Calculated properties

- TiWNi₂(110) slab (P4/mmm, No. 123), 7.5 Å thick: PBEsol surface energy 2.63 J/m2